monoclinic ordered Sr<sub>3</sub>As<sub>1.5</sub>P<sub>0.5</sub> (Cm) / PET-OMAD-S (machine-learned potential) / compression modulus: 34 GPa